Calculated properties

formula; symmetry; case; theory; atomic volume [Å^3/atom]
cobalt aluminide; P213; under uniaxial strain of +0.5% in the [001] direction; SevenNet-l3i5 (machine-learned potential); 12.3
NaLaTa2O6; P4/mmm; -; GGA-PBEsol; 12.8
Sr2TiNbO6; P4/mmm; -3% uniaxial strain along [100]; GGA-PBEsol; 12.2
ruthenium niobium oxide (RuNbO4); Cmmm; 5 GPa; GGA-PBEsol; 10.9